Calculated properties

AlCd (P4/nmm, tetragonal) was studied in r²SCAN+rVV10, where its formation enthalpy equals 0.1 eV atom⁻¹.
N₆Pb₄Zr₉ (P3̄m1, trigonal) was studied in r2SCAN, where its formation enthalpy equals -1.3 eV atom⁻¹.
IrNbO₃₂Sr₁₆Ti₆ (P1, triclinic) was studied in r²SCANh, where its formation enthalpy equals -3.2 eV atom⁻¹.
Within r2SCAN, Gd3BiO6 (C2/m) is found to have a formation enthalpy of -3.1 eV atom⁻¹.